Computed values

Calculations on the (0 1 0) ordered Ge0.5Si0.5O2 surface (Cmmm) (slab thickness = 12.4 Å) with PBE yield a calculated E_gap of 2.09 eV. Calculations on the (0 1 0) In3Al2P4Sb surface (Cm) (slab thickness = 8.2 Å) with SCAN (remark: doubtful: it includes the strain energy of another functional's geometry) yield a surface energy per unit area of 0.69 J/m^2. With HSE06, we obtain for the (11-20) InGaPAs surface (R3m) (slab thickness = 6.2 Å) an electron affinity of 4.44 eV. With PBEsol, we obtain for BaGaO2F (P4/mmm) a volume per atom of 13.1 Å3/atom. Calculations on the (0001) ilmenite cobalt titanate surface (slab thickness = 4.7 Å) with PBEsol+U yield a magnetic moment per atom of 0.60 μB per atom. With RPBE, we obtain for the (11-20) Li2F surface (P-3m1) (slab thickness = 4.3 Å) a N(E) within ~0.2 eV of EF of 0.246 states/eV per atom. Calculations on the (0 1 0) ordered W0.5Mo0.5 surface (Cmme) (slab thickness = 6.7 Å) with PBEsol yield a N(E) within ~0.2 eV of EF of 0.835 states/eV per atom. With PBE, we obtain for N substituting for C (site 4 of 4) in GeSi3C4 (P3m1) (1 in 16) a substitutional energy of 0.20 eV. Calculations on a free-standing 2D crystal of BiIn2SbTe6 (Cm) (layer number N = 1) with PBE+D3(BJ) yield an average nearest-neighbour interatomic distance of 2.969 Å, a distance between the outermost atomic planes of 7.297 Å, a length of lattice vector a of 4.271 Å and a b lattice parameter of 7.330 Å. Calculations on a neutral O interstitial in Ta3SbO10 (Pm) (28-atom cell) with HSE06 yield a calculated largest gap near EF of 3.540 eV and a calculated energy gap between occupied and unoccupied states of 3.540 eV. Calculations on a substitutional Ge impurity at the As site (site 2 of 2) in ordered AlP0.5As0.5 (Cm) (on 1 of 12 sublattice sites) with PET-MAD-S 1.6 (machine-learned potential) yield a substitutional energy of 2.14 eV. Calculations on a substitutional Sb impurity at the Te site (next to 3 Ta) in TaWTe4 (P-6m2) (6.25% Sb doping) with revPBE (remark: doubtful: the average over energy may be far from the value at the Fermi level itself, and can even change the other way) yield a N(E) within ~0.4 eV of EF of 0.468 states/eV per atom. Calculations on NbW3Se8 (Pmm2) with LDA yield a N(E) within ~0.4 eV of EF of 0.263 states/eV per atom. Calculations on the neutral Cl vacancy in hexagonal perovskite rubidium nickel chloride (30-atom supercell) with PBE yield a total spin magnetic moment of the cell of 11 Bohr magnetons and a maximum site-projected spin moment of 1.475 Bohr magnetons. Calculations on a substitutional Ti impurity at the Ga site (next to 4 P) in In4Ga2P3Sb3 (P3m1) (25% Ti doping) with PBEsol yield a length of lattice vector a of 4.303 Å, a lattice constant c of 20.93 Å, a mean dopant-site bond length (CN = 4) of 2.458 Å and a relative change in mean atomic volume of -0.131 %. Calculations on a free-standing 2D crystal of Bi2Sb2SeSTe4 with PBE+D3(BJ) yield a valence band maximum below the vacuum level of 5.18 eV. Calculations on a (1 0 0) slab of LaCuOS (lanthanum copper oxysulfide) (P4/nmm) (slab thickness = 7.9 Å) with PBEsol yield a calculated lowest direct band-gap energy E_dir of 1.709 eV. Measurements on bulk LaCuOS (ZrCuSiAs type, P4/nmm) find a band gap of 3.1 eV (direct). With PBEsol, we obtain for a (11-20) slab of BP (boron phosphide) (R-3m) (slab thickness = 9.7 Å) a valence band maximum below the vacuum level of 5.31 eV. Calculations on the (11-20) ordered Ge0.75Si0.25 surface (P3m1) (H-terminated 8.0 Å slab) with revPBE yield a valence band maximum below the vacuum level of 4.65 eV. Calculations on neutral antisite Li on the Nb sublattice in Li2NbBiO6 (R3) (40-atom supercell) with TPSS yield a calculated largest gap near EF of 1.100 eV and a calculated energy gap between occupied and unoccupied states of 0.000 eV. Calculations on the (11-20) InAl2P3 surface (P3m1) (slab thickness = 4.0 Å) with HSE06@PBE yield an electron affinity of 3.41 eV. Calculations on the neutral S vacancy (site 2 of 2) in ordered MgS0.5Se0.5 (R3m) (32-atom simulation cell, with respect to the elemental phases) with LAK (remark: doubtful: it includes the strain energy of another functional's geometry) yield a formation energy of 5.06 eV. With PBEsol, we obtain for the (010) surface of β-Ag2Te (P21/c) (8.8 Å film) a work function Φ of 4.72 eV. Calculations on a free-standing 2D crystal of WMoS2Te2 (Cm) (N = 2 layers) with r2SCAN+D3(BJ) yield an average nearest-neighbour interatomic distance of 2.503 Å, a distance between the outermost atomic planes of 10.59 Å and a mean layer spacing of 6.905 Å.